DFT results

When a sheet of Zr2VSe6 (R-3) (2 layers) is calculated with rVV10, the cleavage energy is 0.44 J/m^2.
When the (11-20) surface of Ti2ZrMoC4 (R3m, #160) (d_slab = 6.2 Å) is calculated with PET-OMAD-S (machine-learned potential), the specific surface energy is 3.25 J/m^2.
We ran DFT-PBEsol on Zr substituting for Ca in CaAg2In2 (Fmmm) (1 in 6) and found that its density of states within about 0.4 eV of the Fermi energy is 0.439 states/eV per atom.
When a neutral vacant Ru site (Va_Ru) in Ti2RuRh (Fm-3m, #225) (32 atoms per supercell) is calculated with DFT-HSE06, the density of states within about 0.4 eV of the Fermi energy is 0.629 states/eV per atom.